Simulation summary

Task: estimate the r2SCAN result for Mg3Pd2Pt [P-3m1].
Answer: formation enthalpy -0.79 eV atom⁻¹

Q: What does r²SCAN+U give for Ca1 F8 Li1 Pu1 [C2]?
A: The formation enthalpy is -3.54 eV atom⁻¹.